- Li (No. 139): r²SCAN C$_{13}$ 11.77 GPa, C$_{33}$ 15.58 GPa, C$_{44}$ 10.76 GPa, Poisson's ratio (Voigt–Reuss–Hill average) 0.319, longitudinal sound velocity v$_{l}$ (polycrystalline) 6.067 km/s, polycrystalline shear wave velocity 3.131 km/s [experimental value: Li (Im-3m): Poisson's ratio = 0.3734 (298 K, quasi-isotropic); Li (phase not stated): longitudinal speed of sound = 6030 m/s (83 K), transverse speed of sound = 2820 m/s (83 K)]
- Cu$_{3}$Rh$_{2}$PtNi$_{2}$ (No. 8): r²SCAN net spin moment 0.36 μ_B/atom
- SrCu$_{6}$F$_{8}$ (No. 148), biaxially strained by +2.25% in the (0001) plane, cell otherwise fixed: evGW0@r2SCAN calculated E$_{gap}$ 1.89 eV
- Ga2Al2BSb5 (R3m): r²SCAN formation energy from the elements -0.02 eV/atom
- NbWPtCu (No. 25), at 4 GPa: r²SCAN mean atomic volume 14.8 Å³ per atom
- MgCu$_{2}$ZnO$_{4}$ (No. 5): DFT-LDA density of states within about 0.4 eV of the Fermi energy 0.483 states/eV per atom, maximum local spin moment 0.000 Bohr magnetons
- SrPtH$_{4}$ (No. 71): r2SCAN-L average electron effective mass 0.31 m_0
- trigonal BaSi$_{2}$ (No. 164): SG4 density of states within about 0.2 eV of the Fermi energy 0.400 states/eV per atom, average Fermi velocity 5.864 10⁵ m/s
- La2Pd4GaAl3 (P-4m2), -1.2% uniaxial strain along [001]: PET-OMAD-S (machine-learned potential) strain energy 0.038 meV atom⁻¹, tension-positive uniaxial stress 0.012 GPa
- VHfTaTe$_{6}$ (No. 146): PBEsol+DMFT largest screened d-shell local moment in the paramagnetic phase 2.073 Bohr magnetons, instantaneous d-shell moment (maximum over sites) 2.594 Bohr magnetons
- Hf$_{2}$TaS$_{2}$Se$_{4}$ (No. 156), +0.8% axial strain in the [0001] direction: r2SCAN+rVV10 mean strain normal to the load axis -0.044 %
- YRhC (No. 131), fixed YCoC cell: r²SCAN calculated E$_{gap}$ 0.00 eV
- NiAs-type TiTe, at 4.5 GPa: HSE density of states within about 0.2 eV of the Fermi energy 0.384 states/eV per atom, average Fermi velocity 2.833 10⁵ m/s
- Be$_{4}$CdS$_{5}$ (No. 156): GLLB-SC directionally averaged hole effective mass (harmonic mean) 0.806 m_0
- Ta5Pd2 (I4/mmm): mBEEF density of states within about 0.2 eV of the Fermi energy 0.819 states/eV per atom
- MnWP2 (P63/mmc): GGA-PBEsol lowest ω$_{opt}$(Γ) (< 0 if imaginary) 105.9 1/cm
- C16H11ClO (P1), +0.75% uniaxial strain along [010]: r2SCAN+rVV10 calculated smallest direct gap 2.357 eV
- NiAgCu6 (P2/m), at 7.5 GPa: SevenNet-0 (machine-learned potential) mean atomic volume 11.9 Å³ per atom
- B2 AgSc (Pm-3m), -0.5% biaxial strain in the (001) plane: GGA-PBEsol density of states within about 0.2 eV of the Fermi energy 0.859 states/eV per atom, average Fermi velocity 4.338 10⁵ m/s, strain energy 0.088 meV atom⁻¹, mean biaxial stress (tension positive) -0.257 GPa
- B$_{2}$Al$_{5}$P$_{7}$ (No. 160): r²SCAN lattice constant a 3.688 angstrom, unit cell dimension c 64.24 angstrom, mass density 2.458 g/cm³, average nearest-neighbor distance 2.199 angstrom, shortest center-to-vertex distance in the P coordination polyhedron 1.971 angstrom, longest P–X distance (X = first-shell neighbor) 2.367 angstrom
- BaYPdNiO$_{5}$ (No. 99), at 2.5 GPa: r²SCAN density of states within about 0.2 eV of the Fermi energy 0.270 states/eV per atom
- HfTaNbN$_{3}$ (No. 156), fixed TiTaNbN$_{3}$ cell: r²SCAN average nearest-neighbor distance 2.166 angstrom, mean bond length between the Hf site and its 6 nearest neighbours 2.176 angstrom
- Ga$_{2}$Al$_{3}$PAs$_{4}$ (No. 44), fixed In$_{2}$Al$_{3}$PAs$_{4}$ cell: GW (G₀W₀@PBEsol) calculated smallest direct gap 1.585 eV
- Nb (Im-3m), -0.8% biaxial strain in the (110) plane: GGA-PBEsol density of states within about 0.2 eV of the Fermi energy 1.514 states/eV per atom, average Fermi velocity 5.632 10⁵ m/s, strain energy 1.427 meV atom⁻¹, mean biaxial stress (tension positive) -1.437 GPa